First-principles data

With DFT-r2SCAN, we obtain for BaBiHgRb in F-43m, No. 216 a net magnetic moment of 0.00 μB/atom.
Calculations on IrNi2W in I4/mmm, No. 139 with DFT-r2SCAN yield a net magnetic moment of 0.00 μB/atom.
Calculations on AgPdO3 in Cmmm with DFT-PBEsol yield a net magnetic moment of 0.00 μB/atom.
With DFT-HSE06, we obtain for Cs4Fe2O3Te2 in P-3m1 a net magnetic moment of 0.00 μB/atom.